Simulation summary

crystal	space group	theory	result	observed
Sn2PbS5	Pnma, #62	r2SCAN+rVV10, without spin-orbit coupling, averaged at 300 K	direction-averaged hole mass 0.70 m_0	-
CaB3O6H	Pna2_1, #33	r2SCAN, averaged at 300 K, over all directions	direction-averaged hole mass 9.03 m_0	-
ordered Ba0.8Sr0.2O	I4/m, #87	r2SCAN, averaged at 300 K, over all directions	direction-averaged hole mass 1.05 m_0	-
SiC	Pnma, #62	a calculation of effective masses (r2SCAN on HSE06's structure, without spin-orbit coupling)	direction-averaged hole mass 0.85 m_0; mh* along the lightest direction 0.39 m_0; effective hole mass mh* along the direction of largest mass 2.86 m_0; hole density-of-states effective mass 1.42 m_0; VB1–VB2 splitting at the VBM 0.12 eV; minimum splitting between the top two valence bands near the VBM 0.04 eV	SiC (4H, P63mc): hole mass 1 m_e (density-of-states)
Y2SrH4O2	I4/mmm, #139	r2SCAN, averaged at 300 K, over all directions	direction-averaged hole mass 0.44 m_0	-
CrAcS3	Pnma, #62	a calculation of effective masses (r2SCAN on HSE06's structure, without spin-orbit coupling)	direction-averaged hole mass 0.85 m_0; mh* along the lightest direction 0.38 m_0; effective hole mass mh* along the direction of largest mass 2.33 m_0; hole density-of-states effective mass 1.22 m_0; VB1–VB2 splitting at the VBM 0.18 eV; minimum splitting between the top two valence bands near the VBM 0.10 eV	-
Ni2Zr3S6	R3	r2SCAN+rVV10, without spin-orbit coupling, averaged at 300 K, over all directions	direction-averaged hole mass 0.37 m_0	-